Calculated properties

Crystal  Symmetry  Case  Theory  Result
monoclinic calcium gallogermanate  C2  -  r2SCAN  formation enthalpy -2.35 eV atom⁻¹
orthorhombic Mg2Sc2Y  Cmcm  -  r2SCAN  compression modulus 48 GPa
tetragonal ZrHfSb  P4/nmm  121Sb Mössbauer spectrum  r2SCAN  Sb Mössbauer shift δ (w.r.t. InSb) 2.54 mm/s; Sb quadrupole coupling constant 0.87 mm/s; EFG V_zz (Sb) -1.98 ×10²¹ V/m²; EFG asymmetry parameter η at the Sb site 0.00
MgAg2Al  Fm-3m  -  r2SCAN  volume 16.8 Å³/atom